compound & symmetry & system & method & remark & result \\
\hline
Ga$_{4}$AlAsBi$_{4}$ & No. 160 & - & rev-vdW-DF2 & - & density of states within about 0.2 eV of the Fermi level 0.095 states/eV per atom \\
B2 AuMg & - & - & WC & - & density of states within about 0.2 eV of the Fermi level 0.280 states/eV per atom; mean Fermi velocity 13.66 10⁵ m/s \\
VRhZn & No. 129 & -1% biaxial strain in the (001) plane & r²SCAN+D3(BJ)-ATM & doubtful: the average over energy may be far from the value at the Fermi level itself, and can even change the other way & density of states within about 0.2 eV of the Fermi level 0.608 states/eV per atom \\
L10 AuCu & P4/mmm & -1% uniaxial strain along [100] & hybrid DFT (HSE06) & - & density of states within about 0.2 eV of the Fermi level 0.188 states/eV per atom; mean Fermi velocity 13.41 10⁵ m/s; energy relative to the unstrained cell 0.820 meV/atom; uniaxial stress, positive in tension -1.991 GPa \\